Calculated properties

[B3LYP-D4/C-PCM] acid hydrolysis of the Ge–O bond in the SiGe cluster model Ge(SiH3)3-OH by aqueous H3O⁺, 3 additional explicit water molecules, 1 M etchant, associative mechanism (remark: this method missed its lab check): Gibbs free energy rise ΔG (25 °C, between the two barrier-defining points of ωB97M-V) = 35.8 kJ mol⁻¹
[HSE06 on r²SCAN geometries] WSe2 (tungsten diselenide), Se recoil, 2H, 3-fold W-coordinated PKA, 150 atoms, T = 0 K, r2SCAN+rVV10 lattice constants, PKA direction [0.7 0.3 -1 0.48] at 31° to a bond, impact parameter 0.9 Å on the Se atom 4.6 Å ahead, one run, E_PKA = 67.5 eV (remark: not checked against measurements): trajectory's peak potential energy above that of the defect-free crystal = 53.42 eV
[optB88-vdW//rev-vdW-DF2] (CH3)3CNH2* → CH3C(CH2)(CH3)NH2* + H* on Cp-precovered Rh(111) (1.9 Cp/nm²), slab area 1.57 × 10⁻¹⁴ cm² per cell (remark: the same calculation in rev-vdW-DF2 missed its lab check on clean surfaces' barriers; any barrier to entering the layer is left out): transition-state energy relative to the gas-phase reactant = -0.46 eV
[r²SCAN+rVV10] fluorinated α-Al2O3(0001), θ(F) = 10.2 nm⁻², top Al atom (originally bonded to 3 F and 3 O) carrying 1 dmae (the surface has 1 F fewer; dmae = 2-dimethylaminoethoxide), rebuilt surface structure, A_cell = 1.37 nm² (remark: the surface has many rebuilt forms, and lower ones may exist): Bader partial charge on the aluminum atom = 2.61 e, total Bader charge on the ligands = -0.78 e, displacement of the Al atom toward the vacuum = 0.01 angstrom, shortest surface bond of the Al atom = 1.75 angstrom, residual coordination number of the Al atom to the surface = 5
[r²SCAN on r²SCAN+rVV10 geometries] hydroxylated monoclinic ZrO2(-111), with 4.5 bridging OH per nm², N atom (in C12H29N3Ta; bonded to 2 C and Ta; N-C 1.46 to 1.47 Å, N-Ta 2.02 Å) of the adsorbed product of the step O-H* + Ta(NtBu)(NEt2)3 → O-Ta(NtBu)(NEt2)2* + HNEt2, coverage 0.75 per nm² (remark: the product may have lower forms): ground-state Bader charge of N = -1.26 e, Bader charge on N in the core-hole state, including the charge of the hole = -1.19 e, adsorbate Bader electron gain in the core-hole state (overstates charge transfer) = 0.22
[G0W0@ωB97X-D3(BJ)//ωB97X-D3(BJ)] gaseous Zr(SiMe3)(OMe)3, name: trimethoxo(trimethylsilyl)zirconium (remark: not checked against measurements): binding energy of occupied level 7, counted from the highest, with levels of like energy grouped = 13.8 eV, binding energy of occupied level 8, counted from the highest, with levels of like energy grouped = 14.7 eV, binding energy of occupied level 9, counted from the highest, with levels of like energy grouped = 15.1 eV, binding energy of occupied level 10, counted from the highest, with levels of like energy grouped = 15.4 eV, binding energy of occupied level 11, counted from the highest, with levels of like energy grouped = 15.5 eV, binding energy of occupied level 12, counted from the highest, with levels of like energy grouped = 15.5 eV
[PBEsol on r²SCAN geometries] AuAl2 (Fm-3m), Zr migration by the vacancy mechanism, on Al's site, paired with a vacancy of Al (remark: not checked against measurements; activation energies built on it missed their lab check): Em (3D) = 0.90 eV, highest transition-state energy among the impurity hops, referenced to the ground-state impurity–vacancy complex = 0.63 eV
[ωB97M-V//ωB97X-D3(BJ)] metathesis reaction Rh(CH2CHCH2)3 + Zn(C2H5)2 → Rh(CH2CHCH2)2(C2H5) + Zn(CH2CHCH2)(C2H5) in the gas phase (remark: not checked against measurements): ΔrH(298 K) = 57.3 kJ mol⁻¹, Gibbs free energy change for the reaction at 100 °C and 1 bar = 50.5 kJ mol⁻¹, Gibbs free energy change for the reaction at 200 °C and 1 bar = 49.2 kJ mol⁻¹, Gibbs free energy change for the reaction at 300 °C and 1 bar = 47.8 kJ mol⁻¹, Gibbs free energy change for the reaction at 400 °C and 1 bar = 46.6 kJ mol⁻¹
[ωB97X-D3(BJ)] gas-phase ligand exchange Rh(EtCp)(CO)2 + AlCl3 → RhCl(CO)2 + Al(EtCp)Cl2: TS entropy at 298 K and 1 bar relative to separated reactants (singlet pathway, step 2 of 2) = -195.2 J/(mol K), zero-point vibrational energy (ZPVE) of the transition state relative to the separated reactants for singlet step 2 of 2 = 1.0 kJ mol⁻¹
[rev-vdW-DF2] ring fragment cyclo[CH(SiCl3)CHCHCHCH] adsorbed on the Si-terminated Mo5Si3(110) facet (remark: this method missed its lab check): E_ads (negative if bound) = -1.70 eV, formation energy relative to HCl(g), SiH4(g), CH4(g) and H2(g) = 1.74 eV
[PBEsol on HSE06 geometries] monoclinic hafnium oxide (P21/c, No. 14), La_Hf-Ta_Hf associate, charge -1, spin 1/2, about C1 symmetry, nucleus: Hf with 7 O at 2.06 to 2.26 Å, 3.41 Å from the atom with the most spin: integrated spin magnetization in the atom's Voronoi volume = 0.021 electrons
[RPBE on rescaled r²SCAN geometries] WC (P-6m2), N trapped at a vacancy of W (remark: not checked against measurements): log10 of the vacancy concentration per host atom required to trap 50% of the N at 100 °C = -57.5, log10 of the vacancy concentration per host atom required to trap 50% of the N at 400 °C = -32.4, log10 of the vacancy concentration per host atom required to trap 50% of the N at 800 °C = -20.8
[ωB97X-D3(BJ)] exit-channel complex of the gas-phase PtH(CH3)(CO)2 + AlH3 → PtH2(CO)2 + AlH2(CH3) ligand exchange, total electron spin 0: Pt-C bond length (bond that breaks during the reaction) = 3.91 angstrom, bond order (Mayer) of the Pt–C bond broken on going from reactants to products = 0.00, Al-H bond length (bond that breaks during the reaction) = 1.85 angstrom, bond order (Mayer) of the Al–H bond broken on going from reactants to products = 0.41, separation of the platinum and hydrogen atoms between which the reaction forms a bond = 1.75 angstrom, bond order (Mayer) of the Pt–H bond formed on going from reactants to products = 0.48
[RPBE on rescaled rev-vdW-DF2 geometries] Sc in place of one Si atom 2.3 Å below the Mo/Si-terminated tetragonal MoSi2(110) surface (remark: the same calculation in rev-vdW-DF2 missed its lab check on pure metals): substitution energy of Sc for Si relative to bulk Sc and bulk Si = 1.19 eV, E_segr from a like site at 4.5 Å depth to this site (negative if exothermic) = -0.06 eV
[TASK] V_N–F pair near the Si3N4/Al0.25Ga0.75N heterointerface on the polar faces, 1.4 Å from interface 1 on the Al0.25Ga0.75N side, metal-face Al0.25Ga0.75N(0001) in contact with Si3N4 (remark: one site in one model; shallow levels aren't counted): most stable defect charge state with the Fermi energy at the valence-band maximum of Al0.25Ga0.75N = 2 e, stable defect charge state at EF = EC of Al0.25Ga0.75N = 0.00 e
[PBEsol on r²SCAN geometries] initially bare Ge(100), with buckled dimers (p(2×2)), then modified (added F: 4.7 per nm²), recoil ejection of F from the surface, kick along the outward normal to the F atom, which has 1 F-Ge bond to the surface and is outermost, 1.28 nm² cell at 0 K (remark: the same calculation in r2SCAN missed its lab check on differences between elements' cohesive energies): neutral F removal energy at frozen geometry = 5.07 eV